[PBEsol on r²SCAN+rVV10 geometries] free-standing (101) slab of tetragonal (P42/nmc) ZrO2 with 6 cation layers, Miller indices referred to the 3.6 × 3.6 × 5.2 Å cell, unpassivated, 1 Ce_Zr per 45 Å² surface cell, dopants in the middle layers (remark: not checked against measurements): solution energy (taking up fluorite CeO2 and giving off monoclinic ZrO2) = 0.285 eV per Ce, magnitude of the change on doping in the vacuum-level step = 0.01 eV